Simulation summary

Be at an Pd site in a-Pd₈₀Si₂₀, mean over sites; RPBE on r2SCAN geometries (remark: not checked against measurements; a learned potential made the glass; sites were chosen for an easy hop of the host's atom); ΔE‡ for the hop into a neighboring Pd vacancy: 0.60 eV